First-principles data

PBEsol on rescaled r2SCAN geometries run on RhAl (Pm-3m), freestanding (111) thin film (t = 0.43 nm), 5 atomic layers, both faces Al-terminated (remark: this method missed its lab check on elements' work functions) finished: Φ = 4.59 eV
RPBE run on diffusion of the pair of substitutional Ag and a vacancy on Ni sites along the Σ5 (310)[001] symmetric tilt grain boundary in CsCl-type NiAl (remark: not checked against measurements; a path might leave an antisite behind; a lower path may exist) finished: E_m along [1-30] = 3.63 eV, lowest activation energy for migration along the boundary minus that in the bulk = -0.43 eV, migration barrier in the easiest direction minus the bulk's, plus the segregation energy = -1.87 eV
r2SCAN on r2SCAN+rVV10 geometries run on clean (0001) surface of β-Si3N4, N atom (in C6H18N3Ti; bonded to 2 C and Ti) of reacted Ti(NMe2)4 (split into C6H18N3Ti (on N and Si) and C2H6N (on Si)), coverage 0.67 per nm² (remark: the surface is metastable, as it has a lower form; other products may be lower) finished: net Bader charge of the nitrogen atom in the ground state = -1.21 e, QTAIM charge of N in the presence of the core hole, including the hole's charge = -1.17 e, adsorbate's uptake of Bader electrons in response to core ionisation (overstates the charge transfer) = 0.38
DFT-LDA run on yttrium-doped HfO2 in the polar Pca2_1 phase, Y on 12.5% of cation sites with compensating V_O on 3.12% of O sites, (001) film at +2% biaxial strain, one quasi-random Hf28Y4O62 cell, single domain, axis 1 the long one and 3 along the polarization as counted from fluorite (remark: not checked against measurements) finished: elastic stiffness constant C11 = 309 GPa, elastic stiffness constant C22 = 361 GPa, elastic stiffness constant C33 = 354 GPa, elastic stiffness constant C23 = 119 GPa, elastic stiffness constant C13 = 108 GPa, elastic stiffness constant C12 = 109 GPa
PBEsol on HSE06 geometries run on HfO2 (Pca2_1), Y(Hf)–La(Hf) complex, charge -1, spin 1/2, about C1 symmetry, nucleus: O with 1 Hf at 2.06 Å, 1 O at 2.12 Å, 1 Y at 2.23 Å and 1 La at 2.29 Å, with the most spin (remark: this charge is never the stable one; the electron may be partly the host's own) finished: ¹⁷O isotropic hyperfine coupling constant = -35.0 MHz, uniaxial hyperfine constant b of the oxygen-17 nucleus (A∥ = a + 2b) = -71.9 MHz, C_Q(¹⁷O) = -7.05 MHz, Voronoi atomic spin population ρ = 0.451 electrons
r2SCAN meta-GGA run on alpha-quartz GeO2, F(i) defect, in the lowest form on its migration path (remark: a rival form or path lies close; not checked against measurements) finished: relaxation volume at charge +1, Fermi level at the top of the valence band = 7.3 Å3, relaxation volume for q = +1, E_F at the CBM = 14.0 Å3
rev-vdW-DF2 run on the reaction SiHCl3* → SiHCl2* + Cl* on Si-terminated TaSi2(10-12) precovered with 11.8 Si per nm², 1.53 nm² cell finished: length of the breaking Si-Cl bond in the transition state = 2.21 angstrom, magnitude of the TS imaginary frequency with the slab atoms held fixed = 50 cm-1, transition-state net Bader charge of the adsorbate = -0.42 e, zero-point energy contribution to the forward activation barrier = -0.02 eV
r2SCAN molecular dynamics run on ordered In0.5Ga0.5As, lattice In atom given an initial recoil energy, CuAu-ordered zinc blende structure, bonded to 4 As, 144-atom cell at 0 K, kicked about 3° off [-1-1-1], 67° from pointing at a bonded neighbour, on a line that passes 2.1 Å from the As atom 4.3 Å ahead (remark: may be off, as a trajectory didn't conserve energy well) finished: largest single-atom E_kin excluding the struck atom, following a recoil of 9.09 eV = 0.3 eV
r2SCAN on r2SCAN+rVV10 geometries run on hexagonal 2H-MoS2 (P63/mmc) with Mo sites 4.17% occupied by Ti (7.7×10²⁰ dopants/cm³), bulk layered crystal, periodic array of neutral dopants, at the undoped r2SCAN+rVV10 lattice, no spin-orbit coupling (remark: not checked against measurements; its carriers just fill a band of the ordered array, and might be free in a random alloy) finished: E_c(K) − E_CBM in the undoped host = 0.064 eV, doped-minus-undoped energy of the conduction valley at K relative to the conduction band edge = 0.008 eV
r2SCAN with a full core hole run on a-In-Ga-O (cation ratio In:Ga = 1:5), O atom (of a hydroxyl; neighbours Ga at 2.00 Å (which has 5 O), In at 2.23 Å (6 O), Ga at 2.26 Å (6 O); H at 0.981 Å; 0.98 Å from the defect) at interstitial H (charge +1; as a hydroxyl; nearest metals Ga at 2.4 Å, Ga at 2.6 Å, Ga at 2.7 Å, In at 2.8 Å and In at 2.9 Å), 1 eV broadening, energy scale calibrated to ZnO's measured peak (remark: not checked against measurements; a learned potential made the glass) finished: O K-edge absorption cross section at the 1st of 2 peaks = 1.14 Mb, O K-edge absorption cross section at the 2nd of 2 peaks = 1.36 Mb
RPBE//rev-vdW-DF2 run on surface reaction NH3(ads) + F(ads) → NH2(ads) + HF(ads) on Ir(100) (remark: not checked against measurements) finished: reaction energy with each species adsorbed separately = -0.03 eV
r2SCAN meta-GGA run on RuO2 (P42/mnm), cleavage on the (100) plane, rutile-type structure, cut between atomic planes 0.50 Å apart, with O outermost on both sides (remark: alternating moments, which are left out, would lower it) finished: cohesive stress at a rigid separation of 1.4 Å = 12.6 GPa, cohesive stress at a rigid separation of 1.9 Å = 5.34 GPa, cohesive stress at a rigid separation of 2.6 Å = 1.69 GPa, cohesive stress at a rigid separation of 3.6 Å = 0.34 GPa
r2SCAN on r2SCAN+rVV10 geometries run on surface-hydroxylated (0001) α-Al2O3 (areal density of bridging OH = 15.3 nm⁻²), intact adsorbed Al2Me6, coverage 0.73 per nm² (remark: partly dissociated, with a bond stretched by over 18%) finished: adsorbate-induced vacuum level shift relative to the adsorbate-free surface = 1.09 eV
r2SCAN ΔSCF run on diamond cubic Si (Fd-3m), Te(Si)–Te(Si) complex, charge 0, atom: Te with 6 Si at 2.58 to 3.30 Å and 1 Te at 3.32 Å, part of the defect (remark: such values missed their lab check, which had only other elements; one k-point can split like atoms by about 0.3 eV; less sure, as charge may have moved towards the hole) finished: Te 3d core-level binding energy shift relative to substitutional Te on the Si site in charge state +2 = -2.22 eV, final-state component of the Te 3d CLS (vs. Te_Si with q = +2) = -0.25 eV
HSE06 on r2SCAN geometries run on amorphous In-Ga-Zn oxide (In:Ga:Zn = 2:3:1), O atom (neighbours Ga at 1.89 Å (which has 4 O), In at 2.21 Å (4 O), In at 2.30 Å (6 O), In at 2.35 Å (4 O); 2.48 Å from the defect) at an O vacancy holding two H (charge 0; as two H on metals; the missing O was bonded to 1 In and 2 Ga; nearest metals Ga at 2.0 Å, In at 2.1 Å, Ga at 2.5 Å, In at 3.0 Å and Ga at 3.4 Å) (remark: such values missed their lab check; a learned potential made the glass) finished: ¹⁷O NMR quadrupolar coupling parameter C_Q = -1.94 MHz, quadrupole asymmetry parameter η = 0.83
r2SCAN meta-GGA run on amorphous In-Ga-Zn oxide (In:Ga:Zn = 2:1:3), O atom (bonded to 1 In and 3 Zn; 3.36 Å from the defect) at an O vacancy holding one H (charge +1; as H on metal; the missing O was bonded to 1 In and 2 Zn; nearest metals Zn at 1.8 Å, In at 2.0 Å, Zn at 2.6 Å, Zn at 3.4 Å and Zn at 3.4 Å) (remark: not checked against measurements; a learned potential made the glass; without the cell's charged background, about 0.2 eV higher per unit of positive charge; with the core hole its sign may differ) finished: ΔE_B(O 1s, initial state) with respect to the pristine-film O average = 0.07 eV, initial-state oxygen 1s core-electron binding energy minus that of the same atom without the defect = 0.20 eV
RPBE on r2SCAN geometries run on Ta2AlC (P6_3/mmc), Nb(Ta) defect (remark: not checked against measurements) finished: heat of solution of niobium (references: bulk Nb and bulk Ta) = -0.05 eV
r2SCAN with semicore states run on amorphous Ga-Zn oxide (Ga:Zn = 2:1), O atom (bonded to 3 Ga at 1.82 to 1.97 Å), defect-free, quenched sample 8 (remark: such values missed their lab check; a learned potential made the glass) finished: ¹⁷O NMR quadrupolar coupling parameter C_Q = 6.09 MHz
ωB97M-V//r2SCAN+rVV10 run on SiMe3F adsorbed on bare monoclinic ZrO2(-111), coverage 0.75 per nm², reacted: split into SiC3H9 (on O) and F (on Zr), 1 Si-F bond opened (remark: not checked against measurements; other products may be lower) finished: reactive adsorption energy from the gas (negative if exothermic) = -2.25 eV
rev-vdW-DF2 run on gaseous Sr(C14H23)2(thf) (C14H23 has SMILES CC(C)c1cc(C(C)C)c(C(C)C)[cH-]1), from the crystal with space group C2/c, 2 formula units per primitive cell finished: lowest harmonic vibrational wavenumber = 19 cm-1
rev-vdW-DF2 run on overall reaction Mo(N(CH3)2)4(g) + 2 SiH3CH3(g) → MoSi2(s) + 4 CH3NCH2(g) + 5 H2(g) + 2 CH3(g) (remark: this method missed its lab check, putting depositions too far uphill) finished: reaction energy without zero-point or thermal corrections = 5.84 eV, Gibbs free energy of reaction at 200 °C and 1 bar partial pressure of each gas = -0.29 eV, Gibbs free energy of reaction at 300 °C and 1 bar partial pressure of each gas = -1.37 eV, Gibbs free energy of reaction at 400 °C and 1 bar partial pressure of each gas = -2.45 eV
r2SCAN+rVV10 run on polar o-ZrO2 co-doped on the cation sublattice with Sc (3.12%) and V (3.12%), stress-free, one quasi-random Zr30ScVO64 cell, uniform polarization reversal with the polar and spacer layers swapping roles (remark: this method missed its lab check; real films switch at far lower fields) finished: forward intrinsic coercive field (maximum-slope estimate from the switching path) = 8.6 MV/cm, ideal coercive field from the steepest point of the switching energy profile, backward = 8.5 MV/cm
harmonic transition-state theory on r2SCAN+rVV10//rev-vdW-DF2 run on the reaction Ti(CH3)2* → Ti(CH2)(CH3)* + H* on Si/Ti-terminated Ti5Si3(0001) (remark: the same calculation in rev-vdW-DF2 missed its lab check on barriers; run without spin, with rev-vdW-DF2's change with spin added; the program warned about an electronic state) finished: log10 of the forward rate coefficient in s⁻¹ at 200 °C = 6.6, log10 of the forward rate coefficient in s⁻¹ at 300 °C = 7.7, log10 of the forward rate coefficient in s⁻¹ at 400 °C = 8.5, log10 of the backward rate constant in site⁻¹ s⁻¹ at 300 °C and unit coverages = -0.9
HSE06 hybrid DFT run on interstitial H in amorphous In-Ga-Zn oxide (In:Ga:Zn = 1:1:2), 162-atom sample no. 6, Fermi level at the conduction band minimum, against ½H2 (remark: a learned potential made the glass; the activation energy is too high, to judge by measurements) finished: ΔE_f(min) + ΔE_m(long-range) for charge state +1 = 0.19 eV